Simulation summary

MACE-MPA-0 (machine-learned potential) run on NbW2Mo (No. 71) finished: formation energy = -0.07 eV/atom
PET-OMAD-S+D3(BJ) (machine-learned potential) run on Cu2InGaTe4 (No. 121), Cd dopant on an In site (Cd_In), sublattice concentration 1/4 finished: substitution energy = 0.04 eV
r2SCAN meta-GGA run on Ta2NbW3 (Cmmm), neutral Nb-on-W antisite (next to 2 Nb and 6 Ta), 36-atom cell finished: density of states within about 0.4 eV of the Fermi level = 0.746 states/eV per atom
rev-vdW-DF2 run on Sn2S3Te (No. 156) finished: density of states within about 0.4 eV of the Fermi level = 0.295 states/eV per atom
r2SCAN meta-GGA run on BaGaP2O8 (No. 12), Si dopant on a P site (Si_P), sublattice concentration 1/6 finished: lattice constant a = 8.120 Å, lattice constant b = 5.190 Å, lattice constant c = 7.781 Å, mean distance from the doped site to its 4 nearest neighbours = 1.619 Å, change in volume per atom = 0.559 %
BEEF-vdW run on HfSe5 (No. 63), sheet, 2 monolayers (remark: doubtful) finished: cleavage energy = 0.18 J/m2
AM05 run on NaScS2 (R-3m), As substituting for S, 1 in 14 (remark: doubtful: the moment doesn't fit the electron count, so bands are partly filled on this k-mesh) finished: calculated widest gap near the Fermi level = 1.172 eV, calculated gap between filled and empty levels = 0.000 eV
r2SCAN meta-GGA run on TiMoTaC3 (C2/m), (010) surface, 13.9 Å film finished: calculated band gap = 0.00 eV
r2SCAN meta-GGA run on VGe3O8 (Immm) finished: largest spin moment on one atom = 1.006 μB, median energy of the optical transitions = 7.457 eV, energy of mixing from GeO2 and VO2 in the P42/mnm structure = 1.381 meV/atom
HSE06 hybrid DFT run on V6CrOs3Ru2 (No. 71) finished: formation energy = -0.33 eV/atom
r2SCAN meta-GGA run on PuPt2Si2 (No. 67), Sb dopant on a Si site (Sb_Si) (4-fold site), sublattice concentration 1/12 (remark: not the ground state; doubtful: the result may have an error that comes from the set-up or the analysis) finished: largest spin moment on one atom = 4.986 μB
DFT (PBEsol) run on (001)-oriented Ti5WRu6 surface (No. 71), 6.5-Å-thick slab (remark: doubtful) finished: density of states within about 0.2 eV of the Fermi level = 0.788 states/eV per atom